We ran GGA-PBEsol on RbMnSe₂ (space group I-4m2, No. 119) and found that its calculated VBM–CBM gap is 0.00 eV.
We ran HISS on MnGaSn (space group I4mm, No. 107) (+1.5% biaxial strain in the (001) plane) and found that its calculated VBM–CBM gap is 0.00 eV.
When Al2ZrO5 (space group Cmcm) is calculated with DSH, the calculated VBM–CBM gap is 8.22 eV.
We ran vdW-DF-cx on Hf₄PdCu (space group P4/mmm, No. 123) and found that its calculated VBM–CBM gap is 0.00 eV.